DFT results

Compound & Space group & Case & Method & Remark & Electron effective mass [m₀] & measured \\
\hline
C10H8BrN3O2 & P21/m, No. 11 & +2% biaxial (001) strain at constant perpendicular cell length & rVV10 & doubtful & 9.15 & - \\
Na2 Nb1 O4 Tl1 & I-42m, No. 121 & (110) biaxial strain, ε = +1% & mTASK & - & 0.76 & - \\
Ga1 Nb2 O8 Sc1 & P-1, No. 2 & (010) biaxial strain, ε = +4.5% & GGA-PBEsol & - & 2.72 & - \\
C2 N2 S3 & Pnma, No. 62 & pressurized to 8 GPa & rVV10 & - & 0.72 & - \\
Lu2Te3 & R-3m & - & PBEsol+D3 & - & 0.33 & - \\
O9 Sr3 Ti2 Zr1 & P-3m1, No. 164 & constrained to the Ba3ZrTi2O9 lattice & r²SCAN & - & 0.67 & - \\
C6H6N2O2Te & P-1, No. 2 & - & HSE06+D3(BJ) & - & 2.23 & - \\
Bi4 Ca1 O8 Sr1 & Cm, No. 8 & - & r²SCAN+D3(BJ) & - & 0.46 & - \\
MgSn3O4 & I4mm & +1.2% shear strain between [110] and [001] & rev-vdW-DF2 & - & 0.49 & - \\
8H-ZnS & P63mc, No. 186 & - & DFT-LDA & - & 0.16 & ZnS (phase not stated): electron mass 0.27 m_e \\
Li7 O6 Sb1 & R3, No. 146 & - & GGA-PBEsol & - & 0.67 & - \\
Pb3 S5 Zn2 & I-4m2, No. 119 & - & GGA-PBEsol & - & 0.97 & - \\
Cu1 F1 S1 Sr1 & P4/nmm, No. 129 & - & vdW-DF3-opt2 & - & 0.32 & - \\
hexagonal diamond Si & P63/mmc & +0.75% shear strain between [11-20] and [0001] & mBJ & doubtful & 0.30 & unstrained Si (phase not stated): electron mass 0.19 m_e (smallest effective mass) \\
alpha-N & Pa-3, No. 205 & -3.6% [110] uniaxial strain & HSE06+D3(BJ) & - & 1.49 & - \\
Ba1 Li1 S3 Y1 & P21/m, No. 11 & - & LAK & - & 0.50 & - \\
LiLa2FeO6 & R-3 & -1% biaxial strain in the (11-20) plane & r²SCAN+rVV10 & not the ground state; doubtful & 1.43 & - \\
C12H8AuN5O3 & C2, No. 5 & (001) biaxial strain, ε = -0.75% & r²SCAN+D3(BJ) & - & 3.43 & - \\
Al1 Ga7 N8 & Cm, No. 8 & - & r²SCAN & - & 0.20 & - \\
Cs2NaScCl6 double perovskite & Fm-3m, No. 225 & constrained to the Cs2NaTbCl6 lattice & PBEsol+U+D3(BJ) & doubtful & 2.86 & - \\
La2WO6 & Pmn21 & - & r²SCAN+rVV10 & - & 1.47 & - \\
O9 Pb3 Sn1 Ti2 & Cm, No. 8 & -1.5% [001] uniaxial strain & GGA-PBEsol & - & 1.28 & - \\
wurtzite CdS & P63mc, No. 186 & - & PBEsol+D3(BJ) & - & 0.11 & electron mass 0.21 m_e (wurtzite, 300 K) \\
B2 CsBr & - & - & GLLB-SC & - & 0.35 & - \\